compound & theory & remark & log10 of the compensating charge concentration in cm⁻³ \\
\hline
SiGe grown at 800 °C with 35% Ge and B doping of 10^20 cm⁻³ & VASP (PBEsol with hybrid band edges) & an upper limit & 12 \\
BAs grown at 800 °C (anion share 1) with Be at a doping level of 10^19.75 cm⁻³ & our DFT code (r2SCAN) & an upper limit & 12 \\
germanium containing 10^20.08 gallium atoms per cm³ and grown at 825 °C & HSE (25% exact exchange in Si, 33% in Ge) defect energies in mass action & an upper limit & 12 \\
silicon containing 10^19.47 gallium atoms per cm³ and grown at 1000 °C & our DFT code (r2SCAN) & an upper limit & 12 \\